First-principles data

DD-PBE0 on HSE06 geometries predicts that Cu on Si's site in diamond cubic Si in Fd-3m (charge -2, spin 1/2, about Cs symmetry, nucleus: Si with 1 Cu at 2.31 Å and 3 Si at 2.34 to 2.37 Å, with the most spin) has a net spin within the atom's Voronoi cell of 0.206 electrons. r2SCAN+rVV10 gives the reaction O-H* + Ru(EtCp)2 → O-Ru(EtCp)* + EtCpH (Ru(EtCp)2 = bis(ethylcyclopentadienyl)ruthenium) at a full inhibitor layer of pivalic acid (bound by tBuCOOH + OH* → C5H9O2* + H2O; 2.8 per nm²), less one molecule per cell, on amorphous SiO2 with 4.1 OH per nm² (1.45 nm² cell) (remark: an unconfirmed saddle; one patch of a glass that a learned potential made; the slab has a lower form) a qB(reacting O, TS) from Bader charge analysis of -1.46 e, a qB(reacting H, TS) from Bader charge analysis of 0.48 e, a qB(reacting Ru, TS) from Bader charge analysis of 0.79 e and a qB(reacting C, TS) from Bader charge analysis of -0.20 e. r2SCAN+rVV10 predicts that a shorted capacitor of polar (Pca21) ZrO2 (001) between NiAl(110) electrodes (8 cation planes thick, CsCl-type NiAl strained to fit the film, abrupt single-domain model, polarization counted from cubic fluorite, planes counted from the interface that the polarization points away from) (remark: not checked against measurements; the electrode is strained by up to 7.8%; an electrode reconstructed) has a mean net Bader charge on the cations of cation layer 7 of 2.67 e and a mean net Bader charge on the cations of cation layer 8 of 2.36 e. r2SCAN + one-dimensional multiphonon theory with HSE06 coupling predicts that the C_O defect in beta-gallium oxide (on the O site with 3 Ga neighbours at a mean 1.91 Å, net spin 1 μB at charge +3 and 0 μB at charge +2, in a metastable form at charge +2) (remark: it has rearranged away from the named sites; one charge is never the lowest (negative U); a lower electronic state was found; the host also self-traps holes; the repulsion is overstated; such values missed their lab check badly, and real capture can be far faster) has a σp(T = 300 K) for direct multiphonon capture of a hole at a defect of charge +2 of 1.9e-22 cm².